Computed values

Calculations on a surface Ru atom (bonded to H and 9 Ru; level with the adsorbate-free surface's top heavy atom; one of 2 alike) beside the adsorbed product of the step BH3 → BH2* + H* on bare Ru(0001) (coverage 0.99 per nm²) with RPBE ΔSCF on r²SCAN+rVV10 geometries (remark: its lab check passed, but had no case like this; the product may have lower forms) yield a core-level Ru 3d5/2 binding energy (from the Fermi level, calibrated to one measured line) of 279.71 eV and a core-level Ru 3d5/2 binding-energy shift (relative to the substrate's own line) of -0.29 eV.